{"formula": "InGaZnO4 in a low-density amorphous state at 4.75 g/cm³", "case": "In atom (bonded to 6 O; 2.65 Å from the defect) at interstitial H (charge +1; as a hydroxyl; nearest metals Zn at 2.6 Å, In at 2.6 Å, In at 2.7 Å, Ga at 3.3 Å and Ga at 3.6 Å)", "xc": "LAK on r²SCAN geometries", "remark": "such values missed their lab check, which had only other elements; a learned potential made the glass; includes a lasting rearrangement of the glass", "indium-115 quadrupolar coupling C_Q [MHz]": -147}